{"formula": "tetragonal Co4SbSc5", "sg": "P4/mmm, #123", "case": "spins ferromagnetic", "xc": "DFT-r2SCAN", "remark": "doubtful", "heat of formation [eV atom⁻¹]": -0.38}
{"formula": "tetragonal Ba2Li3Se2Te2", "sg": "I4/mmm, #139", "xc": "DFT-PBEsol", "cell volume per atom [A^3/atom]": 27.2}
{"formula": "orthorhombic SiV5", "sg": "Cmmm, #65", "case": "+2% biaxial strain in the (001) plane", "xc": "DFT-PBEsol", "density of states N(E) averaged over approximately EF ± 0.2 eV [states/eV per atom]": 0.959, "E(ε) − E(0) [meV atom⁻¹]": 8.652, "half-trace of the in-plane stress tensor (compression negative) [GPa]": 5.698}
{"formula": "orthorhombic H4PtSr", "sg": "Immm, #71", "case": "+2.25% shear strain between [001] and [100]", "xc": "DFT-r2SCAN", "hole eff. mass (directional harmonic avg.) [m_e]": 0.490, "E(ε) − E(0) [meV atom⁻¹]": 0.258, "shearing stress [GPa]": 0.298}
{"formula": "BaGaGeF", "sg": "P4/nmm", "xc": "DFT-r2SCAN", "remark": "doubtful", "density of states N(E) averaged over approximately EF ± 0.2 eV [states/eV per atom]": 0.094}
{"formula": "Fe2Ni5Pd5", "sg": "Pmmm", "case": "Pmmm order with 67% unlike pairs", "xc": "BEEF-vdW", "density of states N(E) averaged over approximately EF ± 0.4 eV [states/eV per atom]": 0.979, "near-EF spin polarization [%]": -62.15, "largest local magnetic moment (spin contribution) [μ_B]": 3.152}
{"formula": "tetragonal O6Pb2RuTa", "sg": "P4/mmm, #123", "case": "+2% biaxial strain in the (110) plane", "xc": "DFT-r2SCAN", "unit-cell parameter a [Å]": 4.025, "unit cell dimension c [Å]": 8.182, "density ρ [g/cm3]": 9.932, "mean distance to the closest neighbouring atom [Å]": 2.140, "minimum first-shell coordination distance d_min of Pb [Å]": 2.683, "distance from Pb to its farthest first-shell neighbor [Å]": 3.069}
{"formula": "Ga4Te2SeS", "sg": "R3m", "xc": "HSE06+D3(BJ)", "elastic tensor component C13 [GPa]": 14.73, "elastic tensor component C33 [GPa]": 43.78, "elastic tensor component C44 [GPa]": 15.39, "isotropic Poisson ratio (VRH)": 0.231}
{"formula": "trigonal Al3Ga3P4Sb2", "sg": "P3m1, #156", "case": "on the lattice of Ga3Al3P4As2", "xc": "DFT-r2SCAN", "elastic tensor component C33 [GPa]": 194.6, "elastic tensor component C44 [GPa]": 37.93, "isotropic Poisson ratio (VRH)": 0.309, "aggregate compressional wave velocity VP [km s⁻¹]": 6.189, "transverse acoustic velocity vT in polycrystalline form [km s⁻¹]": 3.253, "Debye temperature from elastic constants [K]": 391.4}
{"formula": "trigonal MoNbS6Ti", "sg": "P3m1, #156", "case": "-1% biaxial strain in the (0001) plane", "xc": "r2SCAN+rVV10", "remark": "doubtful: the average over energy may be far from the value at the Fermi level itself, and can even change the other way", "density of states N(E) averaged over approximately EF ± 0.2 eV [states/eV per atom]": 0.435}
{"formula": "orthorhombic AlBa3GeSn2", "sg": "Imm2, #44", "case": "-1.5% uniaxial strain along [100]", "xc": "r2SCAN+D3(BJ)", "density of states N(E) averaged over approximately EF ± 0.2 eV [states/eV per atom]": 0.476, "E(ε) − E(0) [meV atom⁻¹]": 1.672, "uniaxial tensile stress (negative in compression) [GPa]": -0.982}
{"formula": "monoclinic Ca2O10Sb2U", "sg": "C2/m, #12", "xc": "DFT-HSE06", "avg. NN distance at the Sb site (4 neighbors) [Å]": 1.925}